First-principles data

When Mg<sub>2</sub>ZnO<sub>3</sub> (space group P2/m) is calculated with mBJ, the computed width of the largest electronic gap close to E<sub>F</sub> is 4.728 eV and the computed E<sub>LUMO</sub> − E<sub>HOMO</sub> is 4.728 eV.